Simulation summary

## tetragonal Co₄AlB (#97), parallel spins
PBEsol results
lattice parameter a: 5.232 Å
cell length c: 4.352 Å
volumetric mass density: 7.626 g/cm^3
mean nearest-neighbour (NN) spacing: 2.230 Å

## triclinic Cu₃AgPb₂Te₆ (#1), under uniaxial strain of +1.5% in the [001] direction
r²SCAN results
lattice parameter a: 7.601 Å
b-axis length: 7.642 Å
cell length c: 7.838 Å
volumetric mass density: 6.585 g/cm^3
mean nearest-neighbour (NN) spacing: 2.645 Å
smallest first-neighbour distance of tellurium: 2.548 Å

## trigonal MoReS₄ (#164), at 1 gigapascals
r2SCAN+D3(BJ) results
lattice parameter a: 3.176 Å
cell length c: 23.93 Å
volumetric mass density: 6.521 g/cm^3
mean nearest-neighbour (NN) spacing: 2.391 Å
smallest first-neighbour distance of rhenium: 2.375 Å
first-shell Re bond distance (max.): 2.394 Å

## Si2CGe (Cm), -0.75% biaxial strain in the (001) plane
r²SCAN results
lattice parameter a: 12.86 Å
b-axis length: 3.427 Å
cell length c: 8.482 Å
volumetric mass density: 3.904 g/cm^3
mean nearest-neighbour (NN) spacing: 2.055 Å
smallest first-neighbour distance of silicon: 1.873 Å